Simulation summary

r2SCAN-D4//ωB97X-D3(BJ) gives gaseous Rh(thd)(CO) (name: carbonyl(2,2,6,6-tetramethyl-3,5-heptanedionato)rhodium) (remark: not checked against measurements) an IP_vert of 7.33 eV, an adiabatic ionization energy of 7.30 eV, a vertical electron affinity of 1.30 eV, an adiabatic electron affinity (AEA) of 1.68 eV and a vertical detachment energy of the anion of 2.29 eV.
PBE0-D3(BJ)//ωB97X-D3(BJ) gives gaseous ZrCp(OH) (name: (cyclopentadienyl)(hydroxo)zirconium) (remark: not checked against measurements) an IP_vert of 5.82 eV, an adiabatic ionization energy of 5.78 eV and a vertical electron affinity of 0.30 eV.
r2SCAN-D4//ωB97X-D3(BJ) gives gaseous CaMe2 (name: dimethylcalcium) (remark: not checked against measurements) an IP_vert of 6.88 eV, an adiabatic ionization energy of 6.75 eV, a vertical electron affinity of 0.58 eV, an adiabatic electron affinity (AEA) of 0.74 eV and a vertical detachment energy of the anion of 0.74 eV.
ωB97M-V//ωB97X-D3(BJ) predicts that gaseous ClCN (name: cyanogen chloride) has an IP_vert of 12.32 eV, an adiabatic ionization energy of 12.10 eV and an adiabatic electron affinity (AEA) of 0.95 eV.
r2SCAN-D4//ωB97X-D3(BJ) gives gaseous TiCl4(PMe3) (name: tetrachloro(trimethylphosphine)titanium) (remark: not checked against measurements) an IP_vert of 8.78 eV, an adiabatic ionization energy of 8.02 eV, a vertical electron affinity of 1.64 eV, an adiabatic electron affinity (AEA) of 2.15 eV and a vertical detachment energy of the anion of 2.40 eV.
B2GP-PLYP-D3(BJ)//ωB97X-D3(BJ) gives gaseous Ru(chd)(CO)3 (name: tricarbonyl(1,3-cyclohexadiene)ruthenium) (remark: not checked against measurements) an IP_vert of 8.37 eV, an adiabatic ionization energy of 7.70 eV, an adiabatic EA (anion rearranges during geometry optimization) of 0.50 eV and a vertical detachment energy of the isomerized anion of 2.31 eV.
B2GP-PLYP-D3(BJ)//ωB97X-D3(BJ) predicts that gaseous SiF3(OAc) (name: (acetato)trifluorosilane) (remark: not checked against measurements) has an IP_vert of 11.46 eV, an adiabatic ionization energy of 10.79 eV, an adiabatic electron affinity (AEA) of 0.27 eV and a vertical detachment energy of the anion of 2.34 eV.
ωB97M-V//ωB97X-D3(BJ) predicts that gaseous ZrCl2(OH)2 (name: dichlorodihydroxozirconium) (remark: not checked against measurements) has an IP_vert of 11.33 eV, an adiabatic ionization energy of 10.52 eV, an adiabatic electron affinity (AEA) of 0.52 eV and a vertical detachment energy of the anion of 1.69 eV.
ωB97M-V//ωB97X-D3(BJ) gives gaseous Ni(OH)2 (name: dihydroxonickel) (remark: not checked against measurements) an IP_vert of 10.58 eV, an adiabatic ionization energy of 10.25 eV, a vertical electron affinity of 1.36 eV, an adiabatic electron affinity (AEA) of 1.62 eV and a vertical detachment energy of the anion of 1.82 eV.
B2GP-PLYP-D3(BJ)//ωB97X-D3(BJ) gives gaseous CuEt (name: ethylcopper) (remark: not checked against measurements) an IP_vert of 8.42 eV, an adiabatic ionization energy of 8.16 eV, a vertical electron affinity of 0.27 eV, an adiabatic electron affinity (AEA) of 0.31 eV and a vertical detachment energy of the anion of 0.35 eV.
B2GP-PLYP-D3(BJ)//ωB97X-D3(BJ) predicts that gaseous B(SiH3)2 (name: bis(silyl)boron) (remark: not checked against measurements) has an IP_vert of 7.52 eV, an adiabatic ionization energy of 7.21 eV, a vertical electron affinity of 1.13 eV, an adiabatic electron affinity (AEA) of 1.50 eV and a vertical detachment energy of the anion of 1.77 eV.
CCSD(T)//ωB97X-D3(BJ) predicts that gaseous MoO2HCl (name: chlorohydridodioxomolybdenum) (remark: not checked against measurements) has an IP_vert of 12.16 eV, an adiabatic ionization energy (rearranged cation) of 9.02 eV, a vertical electron affinity of 1.75 eV, an adiabatic electron affinity (AEA) of 2.40 eV and a vertical detachment energy of the anion of 2.72 eV.